DFT results

Calculations on methoxo(methyl)bis(methylcyclopentadienyl)hafnium adsorbed on a full inhibitor layer of 3-hexyne (bound by hexyne → C6H9* + ½ H2; 3.4 per nm²), less one molecule per cell, on bare W(110) slab (supercell area 1.48 nm², p_gas = 10 Pa) with transition-state theory on r2SCAN+rVV10 (remark: not checked against measurements; with estimated vibrations) yield a log10 of the equilibrium fractional coverage by the intact molecule at 250 °C, ignoring reactions of -6.4.
With transition-state theory on r2SCAN+rVV10, we obtain for bis(ethylcyclopentadienyl)ruthenium adsorbed on a full inhibitor layer of (dimethylamino)trimethylsilane (bound by SiMe3(NMe2) + H* → SiC3H9* + C2H7N; 2.5 per nm²), less one molecule per cell, on α-cristobalite SiO2(101) surface with a single-silanol density of 4.9 nm⁻² (supercell area 1.63 nm², p_gas = 10 Pa) (remark: not checked against measurements; with estimated vibrations) a log10 of the equilibrium fractional coverage by the intact molecule at 250 °C, ignoring reactions of -7.0.
With transition-state theory on r2SCAN+rVV10, we obtain for MoO2Cl2 adsorbed on a full inhibitor layer of (dimethylamino)trimethylsilane (bound by SiMe3(NMe2) + H* → SiC3H9* + C2H7N; 2.0 per nm²) on β-Si3N4(0001) with 6.0 OH/nm² and 6.0 NH/nm² (supercell area 1.50 nm², p_gas = 10 Pa) (remark: not checked against measurements; the slab has a lower form; with estimated vibrations) a log10 of the equilibrium fractional coverage by the intact molecule at 400 °C, ignoring reactions of -10.3.
With transition-state theory on rev-vdW-DF2//r2SCAN+rVV10, we obtain for MoO2Cl2 adsorbed on a full inhibitor layer of 1,3-dimethylimidazol-2-ylidene (bound by IMe → C5H7N2* + ½ H2; 2.6 per nm²) on bare Mo(110) slab (supercell area 1.54 nm², p_gas = 10 Pa) (remark: not checked against measurements; the inhibitors move aside, over an unknown barrier; with estimated vibrations) a log10 of the equilibrium fractional coverage by the intact molecule at 400 °C, ignoring reactions of -4.0.
With transition-state theory on r2SCAN+rVV10, we obtain for H2 adsorbed on amorphous Al2O3 with 7.2 OH per nm², carrying the product of O-H* + RuO4 → O-RuO3(OH)* (supercell area 1.11 nm², p_gas = 10 Pa) (remark: not checked against measurements; one patch of a glass that a learned potential made; the slab has a lower form) a log10 of the equilibrium fractional coverage by the intact molecule at 250 °C, ignoring reactions of -7.7.
Calculations on RuO4 adsorbed on a full inhibitor layer of trichloro(propyl)silane (bound by Si(nPr)Cl3 → SiC3H7Cl2* + Cl*; 2.0 per nm²) on bare Cu(111) (1.48 nm² cell, gas at 10 Pa) with transition-state theory on rev-vdW-DF2//r2SCAN+rVV10 (remark: not checked against measurements; it binds more strongly between the inhibitors; with estimated vibrations) yield a log10 of the equilibrium fractional coverage by the intact molecule at 250 °C, ignoring reactions of -7.1.
Calculations on hexamethyldisilazane adsorbed on bare Ru(0001) (1.01 nm² cell, gas at 10 Pa) with transition-state theory on rev-vdW-DF2//r2SCAN+rVV10 (remark: this method missed its lab check on desorption) yield a log10 of the equilibrium fractional coverage by the intact molecule at 250 °C, ignoring reactions of -6.2.
With transition-state theory on r2SCAN+rVV10, we obtain for bis(cyclopentadienyl)dihydridomolybdenum adsorbed on bare TiN(100) (1.16 nm² cell, gas at 10 Pa) (remark: not checked against measurements; crowded by its periodic images; the adsorbed molecule has a nearly broken bond) a log10 of the equilibrium fractional coverage by the intact molecule at 250 °C, ignoring reactions of 0.0.